Calculated properties

Formula; System; Method; Fermi contact hyperfine coupling a_iso of ¹⁷O [MHz]; ¹⁷O dipolar hyperfine coupling T (A∥ = a_iso + 2T) [MHz]; eQV_zz/h at the ¹⁷O nucleus [MHz]; Voronoi spin population of the atom [electrons]
sapphire (Al2O3); lanthanum–yttrium defect pair (LaAl–YAl), charge +1, spin 1/2, about C1 symmetry, nucleus: O with 4 Al at 1.82 to 1.98 Å, 2.76 Å from the atom with the most spin; DD-PBE0 on HSE06 geometries; -3.56; -3.46; 2.34; 0.018